At the HSE06 level, BaPbSe₂ (space group P6₃/mmc) shows a lowest zone-centre optic mode frequency (negative when imaginary) of 27.46 cm^-1.

At the PET-OMat-S (machine-learned potential) level, Mg2Rh3In (space group Cmmm) (-2.25% uniaxial strain along [100], other dimensions held) shows a lowest zone-centre optic mode frequency (negative when imaginary) of 80.24 cm^-1.